Crystal	System	Theory	Remark	Result
amorphous SiC:H with a hydrogen content of 42 at.% (simulation cell Si₄₀C₄₄H₆₀)	reaction Si-Si + H2O → Si-OH + H-Si of one molecule with one Si-Si bond, at one 2.39 Å bond picked for a low transition state, with the attacked Si bonded to 2 C and 2 Si, and the leaving Si to 1 H, 2 C and 1 Si at angles of 98°, 116° and 116° to the bond	PBE0-D3(BJ) on r2SCAN+rVV10 geometries	the glass is a bond-switching model	calculated gap of the cell at Γ (before the molecule comes) 4.35 eV; calculated gap of the cell at Γ (with the molecule beside it, before it reacts) 4.35 eV; calculated gap of the cell at Γ (at the transition state) 3.85 eV; calculated gap of the cell at Γ (in the product) 4.37 eV
borophosphosilicate glass (Si₂₈B₆P₄O₇₅, B:P:Si = 3:2:14)	reaction Si-O + H2O → Si-OH + H-O of one molecule with one Si-O bond, one site chosen for a low-lying TS, d(Si–O) = 1.62 Å, ∠Si–O–Si = 144°, 4 O on the attacked Si, 2 Si on the leaving O	r2SCAN+rVV10	the glass is a bond-switching model	calculated gap of the cell at Γ (before the molecule comes) 5.78 eV; calculated gap of the cell at Γ (with the molecule beside it, before it reacts) 4.95 eV; calculated gap of the cell at Γ (at the transition state) 5.78 eV; calculated gap of the cell at Γ (in the product) 5.76 eV
amorphous Al2O3	reaction Al-O + NH3 → Al-NH2 + H-O of one molecule with one Al-O bond, at one 1.77 Å bond picked as typical, with the attacked Al bonded to 4 O, and the leaving O to 3 Al at angles of 115° and 118° to the bond	PBE0-D3(BJ) on r2SCAN+rVV10 geometries	a learned potential made the glass; the attacked bond doesn't fully break; a higher saddle may lie on the way	calculated gap of the cell at Γ (at the transition state) 5.56 eV
InGaZnO₄ (amorphous)	reaction Ga-O + H2 → Ga-H + H-O of one molecule with one Ga-O bond, one site selected for a low-lying product, d(Ga–O) = 1.84 Å, attacked Ga with 4 O neighbors, leaving O with 2 Ga and 1 Zn, ∠ at O = 89° and 96° from this bond	PBE0-D3(BJ) on r2SCAN+rVV10 geometries	a learned potential made the glass; reducing the cations instead may be far more favourable; leaves out any barrier to the bond's final parting	calculated gap of the cell at Γ (at the transition state) 2.81 eV